DFT results

Q: What does HSE give for substitutional Mg on the Hf site complexed with substitutional Ti on the Hf site (Mg_Hf–Ti_Hf) in monoclinic hafnium dioxide (space group P2₁/c, No. 14) (total magnetic moment 0 μB for q = 0 and 1 μB for q = -1, metastable configuration at q = -1) (remark: one charge is never the lowest (negative U); the host also self-traps holes; such energies were too low in their lab check)?
A: The photon energy of vertical emission on hole capture at charge -1, if radiative is 2.61 eV and the vertical optical transition energy for hole ionization at q = 0 is 4.84 eV.

Q: What does DD-r²SCAN give for N on C's site next to O on C's site in 4H-SiC (space group P63mc) (on the hexagonal site of C and the hexagonal site of C, net spin 1 μB at charge +2 and 0 μB at charge +1, in a metastable form at charge +1) (remark: the pair isn't bound at some charges; such values missed their lab check)?
A: The vertical luminescence energy for conduction-band electron capture, initial defect charge +2 is 0.85 eV, the vertical photoionization energy for electron emission from charge state +1 is 2.67 eV, the photon energy of vertical emission on hole capture at charge +1, if radiative is 0.84 eV and the vertical optical transition energy for hole ionization at q = +2 is 2.65 eV.

Q: What does DD-r²SCAN give for an O interstitial defect (Oᵢ) in wurtzite aluminium nitride (net spin moment: 1 μB for charge +1, 0 μB for charge 0) (remark: the same atoms are lower as another defect; such values missed their lab check)?
A: The vertical luminescence energy for conduction-band electron capture, initial defect charge +1 is 3.65 eV, the vertical photoionization energy for electron emission from charge state 0 is 6.59 eV, the photon energy of vertical emission on hole capture at charge 0, if radiative is 0.05 eV and the vertical optical transition energy for hole ionization at q = +1 is 2.99 eV.

Task: estimate the r²SCAN result for As on the Ga site (As_Ga) in CuAu-I ordered In₀.₅Ga₀.₅As (space group P-4m2, No. 115) (net spin moment: 0 μB for charge +2, 1 μB for charge +1) (remark: such energies were too low in their lab check).
Answer: vertical luminescence energy for conduction-band electron capture, initial defect charge +2 0.13 eV and vertical optical transition energy for hole ionization at q = +2 0.17 eV

Q: What does DD-r²SCAN give for a vacancy of In next to a vacancy of O in bixbyite In2O3 (space group Ia-3) (on the In site with 6 O neighbours at a mean 2.19 Å, net spin 2 μB at charge +3 and 1 μB at charge +2) (remark: the same atoms are lower as another defect; such values missed their lab check)?
A: The vertical luminescence energy for conduction-band electron capture, initial defect charge +3 is 1.46 eV.

Task: estimate the r²SCAN result for Pt on Si's site next to Se on Si's site in diamond cubic Si (space group Fd-3m) (net spin 0 μB at charge +2 and 1 μB at charge +1) (remark: such energies were too low in their lab check).
Answer: vertical luminescence energy for conduction-band electron capture, initial defect charge +2 0.57 eV, vertical photoionization energy for electron emission from charge state +1 0.76 eV and vertical optical transition energy for hole ionization at q = +2 0.20 eV

Task: estimate the HSE result for Ge on Hf's site in HfZrO4 (space group Pc) (net spin 1 μB at charge +1 and 0 μB at charge 0) (remark: such energies were too low in their lab check).
Answer: vertical luminescence energy for conduction-band electron capture, initial defect charge +1 3.40 eV

Q: What does DD-r²SCAN give for substitutional Co on the Ga site (Co_Ga) in monoclinic gallia (Ga site with 6 O ligands, mean bond length 2.00 Å, net spin moment 0 μB when the charge is 0 and 1 μB when it is -1, metastable geometry at charge -1) (remark: the spin is unsure; a lower electronic state was found; the host also self-traps holes; such values missed their lab check)?
A: The photon energy of vertical emission on hole capture at charge -1, if radiative is 2.06 eV and the vertical optical transition energy for hole ionization at q = 0 is 5.07 eV.